Simulation summary

HSE06 hybrid DFT run on Ca2YPt9 [C2/m], Hf substituting for Ca, 1 in 6 finished: ΔE_sub = 0.4 eV
TM run on TaWSi4 [C2/m], Bi substituting for Si (next to 5 Si, 4 Ta and 1 W), 1 in 24 (remark: doubtful: it includes the strain energy of another functional's geometry) finished: ΔE_sub = 3.5 eV
MACE-MPA-0 (machine-learned potential) run on trigonal YCuAl [P31m, trigonal], Pb at the Al position, substituted fraction x = 1/9 finished: ΔE_sub = 0.5 eV
r2SCAN meta-GGA run on SrCoGa5 [P4/mmm], La substituting for Sr, 1 in 4 finished: ΔE_sub = -1.3 eV
r2SCAN meta-GGA run on monoclinic ordered Ta0.4Nb0.6Ru [P2/m, monoclinic], Ti at the Ta position, substituted fraction x = 1/6 finished: ΔE_sub = -0.6 eV
GGA-PBEsol run on hexagonal Ti2Cu3Al [P6_3/mmc, hexagonal], Sn at the Al position, substituted fraction x = 1/6 finished: ΔE_sub = 0.4 eV
DFT-LDA run on triclinic BaSi7P10 [P1, triclinic], Se at the P position (site 3 of 10), substituted fraction x = 1/20 (remark: doubtful: it includes the strain energy of another functional's geometry) finished: ΔE_sub = 0.4 eV
r2SCAN+D3(BJ) run on triclinic Nb2W2Se7Te [P1, triclinic], I at the Se position (site 3 of 7), substituted fraction x = 1/14 finished: ΔE_sub = 0.3 eV